First-principles data

## Ti6MoSn [Pm-3]
PET-MAD-S 1.6 (machine-learned potential) results
isotropic shear modulus μ (Hill approximation): 40.06 GPa
Hill-averaged Young's modulus: 107.8 GPa
elastic constant C11: 166.2 GPa
elastic constant C12: 91.03 GPa
elastic constant C44: 41.79 GPa
ν (Hill average): 0.345

## NbBSe [R-3m, #166]
rVV10 results
lowest zone-centre optic mode frequency (negative when imaginary): 98.08 cm⁻¹